Germanium at the phosphorus position (site 4 of 5) in In5GaP5As (space group P3m1) (1 in every 20 substituted) was studied in DFT (LDA) (remark: doubtful: the moment doesn't fit the electron count, so bands are partly filled on this k-mesh), where its calculated ε(lowest unoccupied) − ε(highest occupied) equals 0.000 eV.
The neutral nitrogen self-interstitial in Y6ScAlN8 (space group R-3m) (simulation box of 48 atoms) was studied in optB88-vdW, where its calculated ε(lowest unoccupied) − ε(highest occupied) equals 0.000 eV.
Within DFT-HSE06, arsenic at the selenium position (site 1 of 2) in Cu2HgSnSSe3 (space group Cm) (1 in every 12 substituted) is found to have a calculated ε(lowest unoccupied) − ε(highest occupied) of 0.000 eV.
Within vdW-DF2, Be substituting for Pb in α-PbO2 (space group Pbcn) (1 in 8) is found to have a calculated ε(lowest unoccupied) − ε(highest occupied) of 0.000 eV.
Within DFT-HSE06, nickel at the germanium position in alpha-PbO2-type GeO2 (1 in every 8 substituted) is found to have a calculated ε(lowest unoccupied) − ε(highest occupied) of 2.599 eV.
Within r2SCAN+D3(BJ), Ag2CdSnSe4 (space group Pm) is found to have a calculated ε(lowest unoccupied) − ε(highest occupied) of 0.000 eV.
Within M05, lead at the indium position in Li2InAlSe4 (space group I-42m) (1 in every 4 substituted) is found to have a calculated ε(lowest unoccupied) − ε(highest occupied) of 0.000 eV.
Within HSE06+D3(BJ), a neutral F interstitial in Mg2VI6 (space group P-31m) (27-atom cell) is found to have a calculated ε(lowest unoccupied) − ε(highest occupied) of 0.923 eV, a M_tot per cell of 8 μ_B and a maximum local spin moment of 2.449 μ_B.